r²SCAN+rVV10 run on Ru3CoRh2Al6 (Cmmm), neutral Ru vacancy (site 2 of 2), 36-atom cell finished: near-Fermi-level density of states (DOS, window half-width ≈ 0.4 eV) = 0.419 states/eV per atom
r²SCAN+D3(BJ) run on ZrTiSe3Te (Pm), neutral Se-site vacancy (site 3 of 6), 24-site supercell finished: near-Fermi-level density of states (DOS, window half-width ≈ 0.4 eV) = 0.519 states/eV per atom
HSE06 hybrid DFT run on Y5Si3 (I4/mcm), neutral N at an interstitial site, 32-site supercell finished: near-Fermi-level density of states (DOS, window half-width ≈ 0.4 eV) = 0.747 states/eV per atom
HSE12 run on Sc4Ir3Ni (I4/mmm), Ir-site Ru (site 1 of 2), 1 out of 12 finished: near-Fermi-level density of states (DOS, window half-width ≈ 0.4 eV) = 0.273 states/eV per atom
r2SCAN meta-GGA run on La4Sc4Ge4CN (Cmmm) finished: near-Fermi-level density of states (DOS, window half-width ≈ 0.4 eV) = 0.489 states/eV per atom, enthalpy of mixing ΔH_mix from the I4/mmm end members La2Sc2Ge2N and La2Sc2Ge2C = -3.610 meV per atom
DFT (PBEsol) run on V12RuGe3 (Pmmm) finished: near-Fermi-level density of states (DOS, window half-width ≈ 0.4 eV) = 0.999 states/eV per atom
SCAN+rVV10 run on LaRhBN (P4/nmm), La-site Gd, 1 out of 8 finished: near-Fermi-level density of states (DOS, window half-width ≈ 0.4 eV) = 0.195 states/eV per atom, spin polarisation of the electronic states near the Fermi level = 0.35 %, net spin magnetisation per cell = 7.041 μ_B, largest single-site spin moment (m_max) = 6.870 μ_B
HISS run on hexagonal Pd2Si finished: near-Fermi-level density of states (DOS, window half-width ≈ 0.4 eV) = 0.168 states/eV per atom
r2SCAN meta-GGA run on BiNiF6 (R-3), Bi-site Ge, 1 out of 4 finished: near-Fermi-level density of states (DOS, window half-width ≈ 0.4 eV) = 0.189 states/eV per atom, spin polarisation of the electronic states near the Fermi level = 64.61 %, largest single-site spin moment (m_max) = 1.239 μ_B
DFT (PBEsol) run on IrCo3Ag3Cu (P-4m2) finished: near-Fermi-level density of states (DOS, window half-width ≈ 0.4 eV) = 1.047 states/eV per atom, spin polarisation of the electronic states near the Fermi level = -62.83 %, largest single-site spin moment (m_max) = 1.824 μ_B
SOGGA run on ZrCo2BSi (I4mm), Co-site Pd, 1 out of 10 finished: near-Fermi-level density of states (DOS, window half-width ≈ 0.4 eV) = 0.539 states/eV per atom
DFT (PBEsol) run on Mn3ZnC2 (P63/mmc), neutral C on the Zn site, 48-site supercell finished: near-Fermi-level density of states (DOS, window half-width ≈ 0.4 eV) = 0.595 states/eV per atom, spin polarisation of the electronic states near the Fermi level = -14.87 %, net spin magnetisation per cell = 41.1 μ_B, largest single-site spin moment (m_max) = 1.948 μ_B
DFT (PBEsol) run on Sr2TiAlO6 (Fm-3m) finished: near-Fermi-level density of states (DOS, window half-width ≈ 0.4 eV) = 0.471 states/eV per atom
HSE06 hybrid DFT run on Ti2InN MAX phase, Ti-site Cr, 1 out of 16 finished: near-Fermi-level density of states (DOS, window half-width ≈ 0.4 eV) = 0.394 states/eV per atom, spin polarisation of the electronic states near the Fermi level = 5.22 %, net spin magnetisation per cell = 1.708 μ_B, largest single-site spin moment (m_max) = 2.879 μ_B
HSE06 hybrid DFT run on BaCoSi2 (Pmmn) finished: near-Fermi-level density of states (DOS, window half-width ≈ 0.4 eV) = 0.414 states/eV per atom
BEEF-vdW run on Cr6AlP (Pm-3) finished: near-Fermi-level density of states (DOS, window half-width ≈ 0.4 eV) = 0.729 states/eV per atom
HSEsol+SOC run on Zr2Ta2MoC5 (C2/m), neutral Zr-site vacancy, 30-site supercell finished: near-Fermi-level density of states (DOS, window half-width ≈ 0.4 eV) = 0.225 states/eV per atom
HSE06 hybrid DFT run on Ta3GeN (Cmcm), Ge-site As, 1 out of 6 finished: near-Fermi-level density of states (DOS, window half-width ≈ 0.4 eV) = 0.341 states/eV per atom
HSE06 hybrid DFT run on Ba2Au3Cu (Fmmm) finished: near-Fermi-level density of states (DOS, window half-width ≈ 0.4 eV) = 0.327 states/eV per atom
WC run on Ge5SnSiC (Cm) finished: near-Fermi-level density of states (DOS, window half-width ≈ 0.4 eV) = 0.159 states/eV per atom
HSE06 hybrid DFT run on MgMnSi (P4/nmm), neutral Mn-site vacancy, 24-site supercell finished: near-Fermi-level density of states (DOS, window half-width ≈ 0.4 eV) = 0.314 states/eV per atom, spin polarisation of the electronic states near the Fermi level = 7.23 %, net spin magnetisation per cell = 20.95 μ_B, largest single-site spin moment (m_max) = 3.239 μ_B
HSE06 hybrid DFT run on W3Mo4 (I4/mmm), neutral W-site vacancy (next to 8 Mo), 35-site supercell finished: near-Fermi-level density of states (DOS, window half-width ≈ 0.4 eV) = 0.429 states/eV per atom
DFT-LDA run on Y3TaPt12 (P4/mmm), neutral Pt on the Y site (site 2 of 2), 32-site supercell finished: near-Fermi-level density of states (DOS, window half-width ≈ 0.4 eV) = 0.644 states/eV per atom
HSE06 hybrid DFT run on Mg3Zr2TaZn3Sn3 (P-1) finished: near-Fermi-level density of states (DOS, window half-width ≈ 0.4 eV) = 0.350 states/eV per atom, enthalpy of mixing ΔH_mix from the Pmmm end members MgZrZnSn and MgTaZnSn = 3.456 meV per atom